Computed values

With PBEsol on HSE06 geometries, we obtain for a defect pair of a substitutional calcium impurity at the hafnium site and a substitutional carbon impurity at the oxygen site in monoclinic HfO2 [P21/c] (charge 0, spin 1, on the O site with 3 Hf at a mean 2.08 Å, about C1 symmetry, nucleus: O with 3 Hf at 2.02 to 2.10 Å, 2.67 Å from the atom with the most spin) a ¹⁷O hyperfine coupling (Axx + Ayy + Azz)/3 of -9.80 MHz, a ¹⁷O dipolar hyperfine coupling T (A∥ = a_iso + 2T) of -4.32 MHz and a spin density integrated over the atom's Voronoi cell of 0.060 electrons.